Simulation summary

Q: What does PET-OMat-S (machine-learned potential) give for tetragonal GaAgS2 (-3% (110) biaxial strain)?
A: The lowest ω_opt(Γ) (< 0 if imaginary) is 23.92 cm-1.

Task: estimate the HSE06 hybrid DFT result for LiCs2Sb (F-43m, No. 216).
Answer: lowest ω_opt(Γ) (< 0 if imaginary) 59.28 cm-1

Q: What does HSE06 hybrid DFT give for FeTi2 (Cmcm, No. 63)?
A: The lowest ω_opt(Γ) (< 0 if imaginary) is 144.3 cm-1.

Q: What does PET-MAD-S 1.6 (machine-learned potential) give for RuAsS (P21/c, No. 14) (constrained to the RuAsSe lattice)?
A: The lowest ω_opt(Γ) (< 0 if imaginary) is 131.3 cm-1.

Q: What does r2SCAN meta-GGA give for MgZrFe4 (F-43m)?
A: The lowest ω_opt(Γ) (< 0 if imaginary) is 124.3 cm-1.

Task: estimate the DFT (PBEsol) result for AlGa2Fe3 (P4/mmm, No. 123).
Answer: lowest ω_opt(Γ) (< 0 if imaginary) 140.5 cm-1

Q: What does DFT (PBEsol) give for A15 IrV3 (+2.4% (111) biaxial strain)?
A: The lowest ω_opt(Γ) (< 0 if imaginary) is 129.0 cm-1.

Q: What does GFN1-xTB (tight binding) give for CoSi (Pnma, No. 62) (-2.4% (001) biaxial strain) (remark: doubtful: it relaxed to a cell whose proportions differ from the given one's by over 8%)?
A: The lowest ω_opt(Γ) (< 0 if imaginary) is 127.9 cm-1.

Q: What does PET-OMAD-S (machine-learned potential) give for V2TiScP2 (I4mm, No. 107) (constrained to the ScZrV2P2 lattice)?
A: The lowest ω_opt(Γ) (< 0 if imaginary) is 173.5 cm-1.

Q: What does PET-OMat-S (machine-learned potential) give for Au5RhCr2 (I4/mmm, No. 139)?
A: The lowest ω_opt(Γ) (< 0 if imaginary) is 53.07 cm-1.

Q: What does r2SCAN meta-GGA give for Cd4HgS3Te2 (R3m)?
A: The lowest ω_opt(Γ) (< 0 if imaginary) is 19.77 cm-1.

Q: What does r2SCAN+rVV10 give for VTlOBr3Cl (P1, No. 1)?
A: The lowest ω_opt(Γ) (< 0 if imaginary) is 34.04 cm-1.

Q: What does PET-OMat-S (machine-learned potential) give for D03 Fe3Ga (Fm-3m)?
A: The lowest ω_opt(Γ) (< 0 if imaginary) is 198.3 cm-1.

Q: What does DFT (PBEsol) give for Zn3HgSe3Te (P3m1, No. 156)?
A: The lowest ω_opt(Γ) (< 0 if imaginary) is 19.49 cm-1.

Task: estimate the r2SCAN meta-GGA result for Sn2Pd2Ba (C2/m, No. 12).
Answer: lowest ω_opt(Γ) (< 0 if imaginary) 49.64 cm-1

Q: What does r2SCAN+rVV10 give for ZrMoSe3Te (P3m1)?
A: The lowest ω_opt(Γ) (< 0 if imaginary) is 20.96 cm-1.

Task: estimate the r2SCAN meta-GGA result for Mg5CaP4 (P-3m1, No. 164).
Answer: lowest ω_opt(Γ) (< 0 if imaginary) 88.82 cm-1, average ε∞ 7.414, zero-frequency electronic refractive index (directional average) 2.723 and double refraction (ne − no) 0.087

Task: estimate the MACE-MPA-0+D3(BJ) (machine-learned potential) result for In2Ba2O5 (P21/c, No. 14).
Answer: lowest ω_opt(Γ) (< 0 if imaginary) -105.9 cm-1

Q: What does Stillinger-Weber (force field) give for ZnHg2Cd2S5 (I-4m2, No. 119) (-1.5% (001) biaxial strain)?
A: The lowest ω_opt(Γ) (< 0 if imaginary) is 42.45 cm-1.

Q: What does DFT (PBEsol) give for Mn2BaSb2 (I4/mmm, No. 139) (under uniaxial strain of +1% in the [100] direction) (remark: not the ground state)?
A: The lowest ω_opt(Γ) (< 0 if imaginary) is 32.42 cm-1.

Q: What does rev-vdW-DF2 give for kotulskite (PdTe) (-0.5% (0001) biaxial strain)?
A: The lowest ω_opt(Γ) (< 0 if imaginary) is 88.32 cm-1.

Task: estimate the DFT (PBEsol) result for Ga2B4As3Bi3 (P3m1, No. 156).
Answer: lowest ω_opt(Γ) (< 0 if imaginary) 38.50 cm-1

Q: What does CHGNet 0.3.0 (machine-learned potential) give for Cd3S2Se (Immm, No. 71)?
A: The lowest ω_opt(Γ) (< 0 if imaginary) is -101.6 cm-1.

Q: What does DFT (PBEsol) give for Sn2Pb3CdTe6 (Pm, No. 6) (at 3 GPa)?
A: The lowest ω_opt(Γ) (< 0 if imaginary) is 13.12 cm-1.